At the r2SCAN level, a Dy dopant on a Lu site in Lu$_{2}$Sn$_{2}$O$_{7}$ in Fd-3m (1 in 8) shows a total magnetization of the cell of 5 μ_B and a max. atomic spin moment m$_{s}$ of 4.835 μ_B.

According to WC, Zr substituting for Cu in chalcopyrite CuInS2 in I-42d (1 in 8) has a total magnetization of the cell of 1.061 μ_B and a max. atomic spin moment m$_{s}$ of 0.615 μ_B.

According to r²SCAN+D3(BJ), a Br dopant on a Te site in Cs$_{2}$PdSeTe in Cm (1 in 7) has a total magnetization of the cell of 1 μ_B and a max. atomic spin moment m$_{s}$ of 0.427 μ_B.

According to r²SCAN+rVV10, the neutral Ge vacancy (next to 3 Ca and 6 Mg) in CaMgGe in P31m (27-atom cell) (remark: doubtful: the moment doesn't fit the electron count, so bands are partly filled on this k-mesh) has a total magnetization of the cell of 0.518 μ_B and a max. atomic spin moment m$_{s}$ of 0.030 μ_B.

According to mBEEF, Ni substituting for Se (3-fold site) in Bi2Se3O10 in C2/c (1 in 6) has a total magnetization of the cell of 4 μ_B and a max. atomic spin moment m$_{s}$ of 1.908 μ_B.

According to r²SCAN+rVV10, neutral Cu in an interstitial position in HfSn$_{2}$Pt$_{2}$S$_{10}$ in P3m1 (45-atom cell) (remark: doubtful) has a total magnetization of the cell of 0.325 μ_B and a max. atomic spin moment m$_{s}$ of 0.026 μ_B.

According to r²SCAN+D3(BJ), Ge substituting for B (next to 1 F and 3 O) in BiB2O4F in P32 (1 in 6) has a total magnetization of the cell of 1 μ_B and a max. atomic spin moment m$_{s}$ of 0.148 μ_B.

According to PBEsol+D3(BJ), the neutral P vacancy in ordered CsMg$_{0.5}$Cd$_{0.5}$P in P-4m2 (24-atom cell) (remark: doubtful: the run may have ended in a false, metastable or unconverged electronic or spin state) has a total magnetization of the cell of 0.000 μ_B and a max. atomic spin moment m$_{s}$ of 0.000 μ_B.

At the r2SCAN level, neutral H in an interstitial position in ScF$_{3}$ in R-3c (32-atom cell) shows a total magnetization of the cell of 1 μ_B and a max. atomic spin moment m$_{s}$ of 0.383 μ_B.

According to r2SCAN, a vanadium dopant on a Pt site in CuPtF$_{6}$ in P-1 (1 in 6) has a total magnetization of the cell of 5 μ_B.

According to sX-LDA, an Al dopant on a Cr site (site 1 of 2) in Cr$_{4}$BiSe$_{8}$ in R-3m (1 in 8) has a total magnetization of the cell of 19.03 μ_B and a max. atomic spin moment m$_{s}$ of 3.665 μ_B.

At the HSE06 level, the neutral K self-interstitial in CsKSiH$_{6}$ in F-43m (72-atom cell) (remark: doubtful) shows a total magnetization of the cell of 1 μ_B.

According to r2SCAN, the neutral N self-interstitial in PbC$_{2}$N$_{2}$S$_{2}$ in C2/c (28-atom cell) has a total magnetization of the cell of 1 μ_B and a max. atomic spin moment m$_{s}$ of 0.200 μ_B.

At the r2SCAN level, a Ni dopant on a Cu site in chalcopyrite-type CuPN$_{2}$ (1 in 16) shows a total magnetization of the cell of 1 μ_B and a max. atomic spin moment m$_{s}$ of 0.886 μ_B.

According to PBEsol+SOC, a Ti dopant on a Sc site in ScVO$_{4}$ in C2/c (1 in 4) has a total magnetization of the cell of 0.954 μ_B, a max. atomic spin moment m$_{s}$ of 0.737 μ_B and a maximum absolute local orbital moment of 0.006 μ_B.

At the AM05+U level, a Ba dopant on an Y site in YVO$_{3}$ in Pnma (25% Ba) shows a total magnetization of the cell of 7 μ_B and a max. atomic spin moment m$_{s}$ of 1.866 μ_B.